Relaxed structures from a DFT study of interstitial C at the Si core of the 90° Shockley partial in SiC (F-43m)

They can include metastable forms and reference structures, such as a clean host or a free molecule. Learned potentials proposed many of the starting structures, and made any amorphous part.

The defect in the dipole's cell (C289Si288, charge +1, net moment 1 μB), relaxed in r2SCAN:
577
Lattice="15.0888 -15.1411 0.0158 16.9147 15.1411 -0.0209 0 0 12.3218" pbc="T T T"
C 17.402 -10.404 0.009
Si 19.156 -9.756 0.019
C 8.441 -7.886 0.01
C 19.142 -7.881 0.015
Si 15.608 -7.255 0.007
Si 20.909 -7.259 0.021
Si 10.236 -7.238 0.007
C 15.641 -5.364 0.006
C 20.928 -5.387 0.017
C 10.259 -5.318 0.004
Si 22.699 -4.787 0.028
Si 12.08 -4.707 0.009
Si 17.431 -4.738 0.007
C 22.752 -2.902 0.025
C 27.844 -2.915 0.003
C 12.172 -2.81 0.018
C 17.536 -2.849 0
Si 14.024 -2.194 0.01
C 14.287 -0.311 0.011
C 16.282 2.21 0.002
C 27.273 2.159 -0.001
C 11.059 2.327 0.014
Si 18.085 2.84 -0.005
Si 12.822 2.893 0.012
C 18.155 4.73 0
C 23.552 4.678 0.023
C 12.863 4.759 0.013
Si 19.952 5.348 0.002
Si 25.353 5.326 -0.002
Si 9.348 5.394 0.003
Si 14.63 5.376 0.006
C 9.341 7.244 0.005
C 19.964 7.247 -0.003
C 14.633 7.253 0.007
Si 11.105 7.857 0.025
Si 16.398 7.885 -0.003
Si 21.752 7.876 -0.001
C 11.08 9.717 0.049
C 16.357 9.771 -0.01
C 21.723 9.779 -0.016
Si 12.826 10.358 0.004
Si 23.548 2.752 0.06
Si 24.522 -2.322 0.168
Si 10.877 0.483 0.159
C 25.058 -0.499 0.601
Si 8.674 0.486 1.09
C 26.592 -0.492 1.309
C 13.06 -12.934 1.538
Si 14.821 -12.296 1.54
C 14.743 -10.406 1.544
C 20.051 -10.402 1.55
Si 11.131 -9.801 1.548
Si 16.51 -9.774 1.547
C 11.127 -7.88 1.548
C 16.492 -7.887 1.547
Si 12.927 -7.25 1.547
Si 7.541 -7.243 1.549
C 18.291 -5.374 1.548
C 7.536 -5.312 1.537
C 12.96 -5.348 1.549
Si 14.769 -4.729 1.547
Si 9.345 -4.645 1.521
C 20.148 -2.872 1.542
C 3.791 -2.844 1.529
C 14.877 -2.837 1.547
C 9.356 -2.678 1.485
Si 5.56 -2.198 1.523
Si 16.699 -2.205 1.539
C 22.172 -0.384 1.488
C 5.289 -0.307 1.513
C 16.954 -0.32 1.518
Si 3.475 0.323 1.521
Si 18.772 0.308 1.495
Si 30.18 0.313 1.498
C 3.285 2.213 1.525
C 18.968 2.196 1.527
C 8.478 2.313 1.482
Si 26.272 2.727 1.546
Si 20.801 2.8 1.531
Si 5.022 2.862 1.529
Si 15.434 2.852 1.544
Si 10.216 2.958 1.545
C 15.498 4.738 1.545
C 20.848 4.703 1.539
C 26.246 4.666 1.533
Si 6.713 5.377 1.545
Si 17.278 5.365 1.54
C 22.663 7.242 1.542
C 17.286 7.254 1.538
Si 13.75 7.878 1.549
Si 19.064 7.879 1.535
C 13.712 9.753 1.547
C 19.026 9.773 1.526
Si 15.461 10.396 1.531
Si 20.8 10.403 1.522
C 15.37 12.282 1.515
Si 17.108 12.927 1.509
C 16.901 14.82 1.498
C 21.783 -7.902 1.558
Si 18.263 -7.257 1.551
Si 23.548 -7.293 1.56
C 23.541 -5.447 1.563
Si 20.066 -4.757 1.553
Si 25.29 -4.835 1.627
Si 21.924 -2.274 1.555
Si 26.964 -2.327 1.55
Si 11.304 -2.134 1.55
C 11.725 -0.277 1.608
Si 13.503 0.339 1.568
C 13.652 2.228 1.552
C 10.227 4.803 1.55
Si 22.655 5.32 1.561
Si 11.997 5.391 1.554
C 11.991 7.25 1.561
C 25.262 -2.993 1.713
C 24.388 2.106 1.652
Si 23.922 0.231 1.865
C 8.008 -0.268 2.684
Si 8.35 -2.135 3.001
C 29.282 -0.335 2.998
Si 21.344 0.266 3.018
Si 27.404 0.266 2.955
Si 6.179 0.357 3.015
Si 14.465 12.918 3.047
C 15.729 -12.93 3.077
Si 17.48 -12.295 3.078
C 12.053 -10.419 3.083
C 17.404 -10.411 3.083
Si 13.836 -9.78 3.082
Si 19.16 -9.776 3.086
C 8.439 -7.885 3.09
C 13.822 -7.884 3.084
C 19.137 -7.901 3.088
Si 15.607 -7.256 3.085
Si 20.899 -7.282 3.092
Si 10.229 -7.223 3.084
C 15.643 -5.365 3.086
C 20.904 -5.424 3.091
C 10.242 -5.28 3.077
Si 22.669 -4.847 3.096
Si 6.6 -4.706 3.079
Si 12.073 -4.696 3.086
Si 17.43 -4.737 3.086
C 22.675 -3.022 3.091
C 27.848 -2.9 3.097
C 6.533 -2.805 3.065
C 12.157 -2.8 3.09
C 17.533 -2.849 3.082
Si 2.861 -2.214 3.069
Si 14.029 -2.184 3.087
Si 19.326 -2.225 3.079
C 2.644 -0.322 3.057
C 14.343 -0.305 3.088
C 19.55 -0.337 3.057
Si 0.835 0.319 3.053
Si 16.133 0.324 3.073
Si 10.946 0.443 3.134
C 5.919 2.23 3.063
C 16.298 2.213 3.078
C 21.663 2.154 3.094
C 27.248 2.165 3.058
C 11.053 2.315 3.095
Si 18.096 2.839 3.072
Si 29.036 2.821 3.052
Si 7.646 2.867 3.082
Si 12.825 2.894 3.092
C 7.608 4.747 3.083
C 18.161 4.73 3.077
C 23.548 4.678 3.124
C 12.865 4.764 3.094
Si 19.956 5.347 3.079
Si 25.353 5.325 3.081
Si 9.352 5.405 3.088
Si 14.634 5.378 3.086
C 19.966 7.247 3.075
C 9.339 7.254 3.09
C 14.634 7.255 3.087
Si 11.11 7.854 3.107
Si 16.399 7.885 3.079
Si 21.755 7.877 3.078
C 11.09 9.704 3.131
C 16.357 9.771 3.072
C 21.727 9.783 3.064
Si 12.826 10.363 3.093
Si 18.119 10.401 3.065
C 18.022 12.291 3.052
Si 23.537 2.754 3.181
Si 24.356 -2.348 3.266
C 9.196 -0.021 3.512
C 23.845 -0.515 3.729
C 22.306 -0.504 4.404
C 26.735 -0.379 4.54
C 13.045 -12.937 4.611
Si 14.815 -12.3 4.613
C 14.739 -10.409 4.621
C 20.053 -10.399 4.622
Si 11.15 -9.777 4.623
Si 16.508 -9.777 4.62
C 11.137 -7.865 4.619
C 16.49 -7.89 4.624
C 21.784 -7.892 4.632
Si 18.261 -7.26 4.624
Si 23.549 -7.282 4.647
Si 7.539 -7.243 4.632
Si 12.933 -7.243 4.622
C 18.287 -5.38 4.626
C 23.544 -5.429 4.65
C 7.532 -5.314 4.623
C 12.964 -5.344 4.621
Si 20.06 -4.77 4.627
Si 14.771 -4.727 4.624
Si 9.334 -4.638 4.62
C 20.135 -2.896 4.623
C 3.8 -2.84 4.611
C 14.879 -2.836 4.624
C 9.326 -2.653 4.612
Si 21.906 -2.33 4.612
Si 26.959 -2.27 4.627
Si 5.571 -2.198 4.602
Si 16.698 -2.203 4.623
Si 11.301 -2.112 4.625
C 5.33 -0.303 4.564
C 11.765 -0.256 4.636
C 16.945 -0.317 4.623
Si 3.494 0.326 4.578
Si 13.53 0.347 4.628
Si 18.749 0.313 4.605
Si 30.155 0.311 4.555
C 3.29 2.214 4.597
C 13.667 2.237 4.629
C 18.955 2.203 4.618
Si 20.781 2.815 4.62
Si 26.343 2.807 4.631
Si 5.024 2.864 4.596
Si 15.446 2.857 4.621
Si 10.24 2.984 4.643
C 15.505 4.743 4.625
C 20.842 4.714 4.625
C 26.281 4.712 4.616
C 10.235 4.82 4.63
Si 22.649 5.333 4.645
Si 6.713 5.387 4.612
Si 12.006 5.401 4.636
Si 17.284 5.367 4.619
C 22.66 7.249 4.624
C 11.995 7.256 4.645
C 17.29 7.256 4.618
Si 13.755 7.88 4.629
Si 19.068 7.88 4.615
C 13.717 9.75 4.627
C 19.03 9.775 4.607
Si 15.462 10.4 4.611
Si 20.804 10.404 4.604
C 15.369 12.288 4.593
Si 17.107 12.93 4.587
C 16.892 14.822 4.559
Si 25.3 -4.823 4.686
C 25.277 -2.973 4.738
C 24.562 2.141 4.736
C 8.494 2.343 4.699
Si 24.99 0.259 4.948
Si 8.899 0.587 5.194
Si 21.516 0.257 6.049
C 15.721 -12.928 6.15
Si 17.471 -12.29 6.148
C 10.257 -5.309 6.145
C 2.649 -0.312 6.123
C 19.636 -0.341 6.105
C 29.364 -0.337 6.111
Si 0.824 0.321 6.123
Si 27.569 0.265 6.072
Si 6.034 0.364 6.135
Si 10.988 0.535 6.131
C 21.694 2.154 6.137
Si 29.048 2.832 6.144
C 21.724 9.782 6.149
Si 18.124 10.407 6.146
C 18.028 12.298 6.133
Si 14.47 12.91 6.134
C 12.057 -10.411 6.164
C 17.403 -10.404 6.157
Si 13.839 -9.776 6.163
Si 19.156 -9.755 6.153
C 8.441 -7.884 6.172
C 13.822 -7.879 6.164
C 19.142 -7.88 6.161
Si 15.608 -7.254 6.165
Si 20.908 -7.255 6.168
Si 10.235 -7.233 6.158
C 15.642 -5.362 6.166
C 20.927 -5.384 6.171
Si 22.7 -4.785 6.187
Si 6.592 -4.711 6.162
Si 12.079 -4.703 6.157
Si 17.431 -4.736 6.165
C 22.752 -2.901 6.186
C 27.845 -2.913 6.164
C 6.513 -2.816 6.156
C 12.173 -2.806 6.152
C 17.536 -2.847 6.163
Si 2.87 -2.205 6.15
Si 8.301 -2.151 6.174
Si 14.029 -2.189 6.162
Si 19.337 -2.223 6.155
C 14.315 -0.307 6.176
Si 16.11 0.325 6.163
C 16.29 2.214 6.165
C 27.273 2.159 6.158
C 5.884 2.253 6.153
C 11.11 2.382 6.182
Si 18.09 2.842 6.158
Si 23.548 2.753 6.223
Si 12.86 2.923 6.174
Si 7.583 2.971 6.173
C 18.159 4.733 6.162
C 23.552 4.679 6.185
C 7.581 4.811 6.173
C 12.882 4.783 6.174
Si 25.353 5.328 6.16
Si 9.35 5.406 6.172
Si 14.644 5.389 6.167
Si 19.954 5.35 6.163
C 19.966 7.249 6.159
C 9.342 7.253 6.173
C 14.641 7.263 6.168
Si 11.107 7.862 6.187
Si 16.404 7.891 6.159
Si 21.753 7.878 6.161
C 11.081 9.722 6.211
C 16.362 9.777 6.152
Si 12.827 10.361 6.165
Si 24.523 -2.322 6.329
C 7.772 -0.3 6.329
C 25.058 -0.498 6.762
C 26.593 -0.49 7.47
C 9.402 -2.748 7.642
C 16.901 14.823 7.647
C 13.059 -12.933 7.695
Si 14.82 -12.295 7.695
C 14.743 -10.405 7.701
C 20.031 -10.361 7.694
Si 11.133 -9.801 7.706
Si 16.51 -9.773 7.7
C 11.128 -7.88 7.702
C 16.493 -7.886 7.704
C 21.774 -7.868 7.714
Si 18.264 -7.256 7.705
Si 23.547 -7.283 7.722
Si 7.542 -7.24 7.714
Si 12.927 -7.248 7.705
C 18.292 -5.374 7.706
C 23.542 -5.44 7.726
C 7.544 -5.305 7.7
C 12.958 -5.343 7.704
Si 20.066 -4.755 7.71
Si 9.361 -4.673 7.679
Si 14.768 -4.728 7.706
C 20.148 -2.872 7.703
C 3.811 -2.823 7.702
C 14.871 -2.835 7.709
Si 21.924 -2.273 7.716
Si 26.965 -2.326 7.711
Si 5.583 -2.152 7.702
Si 16.695 -2.207 7.702
Si 11.307 -2.146 7.675
C 22.173 -0.384 7.65
C 5.239 -0.263 7.691
C 11.651 -0.266 7.69
C 16.942 -0.32 7.695
Si 3.437 0.342 7.683
Si 13.47 0.344 7.699
Si 18.767 0.308 7.664
Si 30.179 0.314 7.653
C 3.256 2.229 7.679
C 13.655 2.228 7.713
C 18.966 2.197 7.692
C 8.435 2.338 7.72
Si 26.273 2.727 7.706
Si 20.8 2.801 7.694
Si 4.971 2.918 7.669
Si 10.218 2.932 7.719
Si 15.437 2.852 7.707
C 15.5 4.739 7.707
C 20.849 4.706 7.702
C 26.247 4.666 7.694
C 10.218 4.784 7.716
Si 22.656 5.323 7.724
Si 6.69 5.427 7.694
Si 11.994 5.384 7.714
Si 17.28 5.368 7.702
C 11.988 7.245 7.723
C 22.666 7.247 7.704
C 17.291 7.258 7.7
Si 13.749 7.876 7.71
Si 19.07 7.886 7.697
C 13.712 9.752 7.708
C 19.036 9.783 7.689
Si 15.461 10.396 7.693
Si 20.813 10.421 7.686
C 15.369 12.282 7.676
Si 17.107 12.93 7.669
Si 25.291 -4.832 7.789
C 24.388 2.106 7.814
C 25.263 -2.99 7.875
Si 8.25 0.526 7.887
Si 23.922 0.231 8.027
Si 27.405 0.266 9.115
C 15.715 -12.926 9.237
Si 17.459 -12.283 9.24
C 12.054 -10.418 9.243
C 17.397 -10.402 9.244
Si 13.837 -9.779 9.242
Si 19.148 -9.756 9.247
C 13.822 -7.882 9.244
C 19.133 -7.888 9.25
Si 15.609 -7.257 9.246
Si 10.235 -7.235 9.244
C 15.642 -5.366 9.246
C 10.252 -5.308 9.237
Si 6.647 -4.651 9.242
Si 12.073 -4.698 9.245
Si 17.431 -4.74 9.247
C 17.531 -2.852 9.244
C 12.148 -2.79 9.249
C 6.643 -2.664 9.231
Si 2.854 -2.201 9.23
Si 14.012 -2.19 9.249
Si 19.325 -2.228 9.241
Si 8.6 -2.144 9.222
C 2.603 -0.309 9.213
C 9.164 -0.312 9.202
C 19.549 -0.34 9.22
C 29.284 -0.334 9.156
Si 0.811 0.323 9.211
Si 16.092 0.324 9.241
Si 21.344 0.266 9.181
Si 5.974 0.531 9.231
C 11.026 2.241 9.25
C 16.287 2.211 9.244
C 27.249 2.165 9.218
C 5.816 2.376 9.224
Si 18.091 2.838 9.236
Si 29.037 2.822 9.212
Si 7.557 3.014 9.234
C 18.161 4.732 9.24
C 7.574 4.839 9.237
Si 25.354 5.323 9.242
Si 14.624 5.366 9.247
Si 19.959 5.353 9.241
C 14.629 7.245 9.247
C 19.976 7.261 9.236
Si 16.396 7.882 9.24
Si 21.77 7.898 9.24
C 16.356 9.769 9.233
C 21.759 9.826 9.227
Si 18.119 10.403 9.226
C 18.019 12.293 9.212
Si 14.463 12.918 9.207
C 8.442 -7.888 9.251
Si 20.893 -7.266 9.255
C 20.902 -5.413 9.254
Si 22.668 -4.842 9.258
C 22.676 -3.018 9.252
C 27.847 -2.901 9.258
C 14.256 -0.304 9.259
Si 10.89 0.363 9.26
C 21.663 2.153 9.256
Si 23.537 2.754 9.343
Si 12.803 2.862 9.251
C 12.849 4.738 9.253
C 23.549 4.678 9.285
Si 9.347 5.411 9.251
C 9.341 7.258 9.253
Si 11.109 7.853 9.268
C 11.09 9.703 9.292
Si 12.826 10.361 9.254
Si 24.357 -2.346 9.427
C 23.846 -0.514 9.891
Si 8.171 0.534 10.471
C 22.308 -0.504 10.565
C 26.738 -0.379 10.701
C 5.194 -0.271 10.734
Si 30.15 0.311 10.719
C 8.428 2.334 10.738
Si 17.101 12.929 10.748
C 16.882 14.823 10.724
C 13.042 -12.936 10.775
Si 14.811 -12.299 10.779
C 14.738 -10.408 10.785
C 20.032 -10.361 10.8
Si 11.151 -9.779 10.787
Si 16.507 -9.775 10.788
C 11.138 -7.869 10.785
C 16.49 -7.89 10.789
C 21.777 -7.87 10.799
Si 18.261 -7.26 10.793
Si 23.548 -7.277 10.809
Si 7.541 -7.242 10.79
Si 12.933 -7.243 10.785
C 18.287 -5.382 10.791
C 23.544 -5.426 10.81
C 7.544 -5.308 10.784
C 12.962 -5.341 10.785
Si 20.06 -4.77 10.793
Si 25.3 -4.823 10.847
Si 9.36 -4.679 10.792
Si 14.77 -4.728 10.786
C 20.135 -2.897 10.785
C 3.805 -2.829 10.763
C 9.399 -2.754 10.803
C 14.872 -2.836 10.786
Si 21.907 -2.33 10.774
Si 26.959 -2.27 10.788
Si 5.574 -2.153 10.753
Si 11.293 -2.152 10.819
Si 16.692 -2.207 10.783
C 16.925 -0.321 10.778
Si 3.417 0.339 10.751
Si 13.434 0.343 10.819
Si 18.739 0.312 10.762
C 3.255 2.229 10.767
C 13.638 2.223 10.794
C 18.951 2.201 10.778
Si 15.428 2.848 10.784
Si 20.779 2.815 10.78
Si 26.344 2.806 10.792
Si 4.97 2.917 10.782
Si 10.202 2.91 10.781
C 15.494 4.734 10.786
C 20.841 4.715 10.785
C 26.283 4.71 10.777
C 10.216 4.768 10.784
Si 22.649 5.334 10.805
Si 6.693 5.42 10.786
Si 11.987 5.374 10.796
Si 17.277 5.363 10.781
C 11.986 7.237 10.804
C 17.288 7.254 10.779
C 22.663 7.253 10.784
Si 13.747 7.868 10.789
Si 19.068 7.882 10.776
C 13.713 9.742 10.787
C 19.034 9.778 10.766
Si 15.458 10.395 10.771
Si 20.81 10.417 10.763
C 15.364 12.285 10.754
C 25.278 -2.972 10.899
C 11.579 -0.267 10.867
C 24.563 2.141 10.897
Si 24.992 0.259 11.11
C 7.754 -0.297 12.021
Si 8.296 -2.146 12.248
Si 21.517 0.256 12.206
Si 27.57 0.264 12.236
C 15.718 -12.929 12.321
Si 17.468 -12.29 12.328
C 12.056 -10.412 12.328
Si 13.838 -9.776 12.327
C 13.822 -7.879 12.327
Si 6.591 -4.712 12.32
C 6.51 -2.818 12.302
Si 2.86 -2.207 12.307
Si 19.336 -2.224 12.315
C 2.624 -0.315 12.304
C 19.636 -0.342 12.26
C 29.364 -0.338 12.277
Si 0.813 0.319 12.297
Si 16.095 0.323 12.317
Si 6.009 0.353 12.268
C 5.879 2.246 12.293
C 21.694 2.154 12.296
Si 29.047 2.832 12.308
Si 7.588 2.944 12.302
C 7.582 4.791 12.31
Si 18.119 10.403 12.305
C 18.021 12.293 12.289
Si 14.469 12.908 12.296
